Simulation summary

r2SCAN + SOC predicts that BiScO4 (space group No. 13) has a SOC-induced valence-band spin splitting of 0.00 meV, a valence-band spin-splitting coefficient α of 0.00 eV Å, a conduction band spin-splitting energy of 0.00 meV and a spin-splitting strength α in the conduction band of 0.00 eV Å. r2SCAN + SOC predicts that K2Ca3F8 (space group No. 12) has a SOC-induced valence-band spin splitting of 0.00 meV, a valence-band spin-splitting coefficient α of 0.00 eV Å, a conduction band spin-splitting energy of 0.00 meV and a spin-splitting strength α in the conduction band of 0.00 eV Å. r2SCAN + SOC predicts that BaTe (space group No. 221) has a SOC-induced valence-band spin splitting of 0.00 meV, a valence-band spin-splitting coefficient α of 0.00 eV Å, a conduction band spin-splitting energy of 0.00 meV and a spin-splitting strength α in the conduction band of 0.00 eV Å. r2SCAN + SOC predicts that Be2(BO3)Cl (space group R-3c) has a SOC-induced valence-band spin splitting of 0.00 meV, a valence-band spin-splitting coefficient α of 0.00 eV Å, a conduction band spin-splitting energy of 0.00 meV and a spin-splitting strength α in the conduction band of 0.00 eV Å. r2SCAN + SOC gives α-FeP4 a SOC-induced valence-band spin splitting of 0.00 meV, a valence-band spin-splitting coefficient α of 0.00 eV Å, a conduction band spin-splitting energy of 0.00 meV and a spin-splitting strength α in the conduction band of 0.00 eV Å. r2SCAN + SOC gives K4Tl3ScO8 (space group No. 166) a SOC-induced valence-band spin splitting of 0.00 meV, a valence-band spin-splitting coefficient α of 0.00 eV Å, a conduction band spin-splitting energy of 0.00 meV and a spin-splitting strength α in the conduction band of 0.00 eV Å. r2SCAN + SOC gives La3AgGeTe7 (space group P63) a SOC-induced valence-band spin splitting of 10 meV, a valence-band spin-splitting coefficient α of 0.23 eV Å and a conduction band spin-splitting energy of 15 meV. r2SCAN + SOC predicts that RbZn2(BO3)Cl2 (space group R32) has a SOC-induced valence-band spin splitting of 0.00 meV and a conduction band spin-splitting energy of 0.00 meV. r2SCAN + SOC predicts that C10H10Cl4OTi2 (space group P21/c) has a SOC-induced valence-band spin splitting of 0.00 meV, a valence-band spin-splitting coefficient α of 0.00 eV Å, a conduction band spin-splitting energy of 0.00 meV and a spin-splitting strength α in the conduction band of 0.00 eV Å. r2SCAN + SOC predicts that La3PS6 (space group Cmc21) has a SOC-induced valence-band spin splitting of 0.00 meV and a conduction band spin-splitting energy of 0.00 meV. r2SCAN + SOC gives Mg5Al(OH)13·4H2O (space group No. 1) a SOC-induced valence-band spin splitting of 0.00 meV and a conduction band spin-splitting energy of 0.00 meV. r2SCAN + SOC gives C12H14N2O4S (space group Pc) a SOC-induced valence-band spin splitting of 0.00 meV and a conduction band spin-splitting energy of 0.00 meV.